At the LDA level, GaAlAsBi [I212121] (-2% biaxial strain in the (001) plane) shows a cell volume per atom of 25.6 Å³ per atom.
According to LDA, ordered In₀.₇₅Ga₀.₂₅As [P-43m, cubic] has a B0 of 63 GPa.